Computed values

Formula, Symmetry, Method, Volume [Å³/atom]
CuAu2AgSn4, P2/m, DFT (PBE), 22.6
orthorhombic SiGe, No. 51, AM05, 21.5